First-principles data

## HfSTe, neutral Te vacancy defect in a sheet, under +2.4% of biaxial strain in its plane, 36-atom cell, from the pure elements
PW91 results
remark: doubtful: it includes the strain energy of another functional's geometry
E_form: 2.20 eV

## rock-salt lead selenide, neutral interstitial H, 32-atom cell, Se-rich
PET-OMat-S (machine-learned potential) results
E_form: 1.14 eV

## Y2TeO6 [R-3], neutral Y vacancy, 36-atom cell, from the pure elements
PBEsol results
E_form: 13.78 eV

## LiLa4AuO8 [Cmmm], neutral La vacancy (site 2 of 2), 28-atom cell, from the pure elements
MACE-MPA-0 (machine-learned potential) results
E_form: 11.92 eV

## MgZnO₂ [P4̄m2], neutral Mg vacancy defect, 32-atom cell, from the pure elements
r2SCAN+D4 results
remark: doubtful: it includes the strain energy of another functional's geometry
E_form: 8.99 eV

## C54 TiGe2 [Fddd], neutral Ge vacancy, 36-atom cell, Ti-rich
r²SCAN results
remark: doubtful: it includes the strain energy of another functional's geometry
E_form: 0.73 eV

## NbWTe₄ [P6̄m2], neutral Te vacancy defect (next to 3 Nb), 24-atom cell, from the pure elements
PET-OMAD-S (machine-learned potential) results
remark: doubtful: it includes the strain energy of another functional's geometry
E_form: 2.45 eV

## W₃Mo₂N₅ [Cm], neutral W vacancy defect (site 3 of 3), 30-atom cell, from the pure elements
PBEsol results
E_form: -1.70 eV